Compound, System, Theory, Result
the first transition state in the aqueous cleavage of the Si-O bond of Si(OH)3-OSi(OSiH3)3 (a cluster model of SiO2) by HF with H3O⁺, "3 further explicit waters, etchant at 1 mol/L, its parts already together, associative path; at this point: Si-F forms and H transfer", ωB97M-V/SMD//B3LYP-D4, Si-O Wiberg bond order (bond to the leaving group) 0.68; IAO partial charge of the central Si 1.92 e; IAO atomic charge on the departing O atom -1.00 e; Wiberg bond order (WBO) of the forming silicon–fluorine bond 0.24
the third intermediate in the aqueous cleavage of the Si-O bond of SiF3-OSiH3 (a cluster model of SiO2) by HF, "4 further explicit waters, etchant at 1 mol/L, associative path; at this point: adduct", ωB97M-V/SMD//B3LYP-D4, Si-O Wiberg bond order (bond to the leaving group) 0.39; IAO partial charge of the central Si 2.00 e; IAO atomic charge on the departing O atom -0.84 e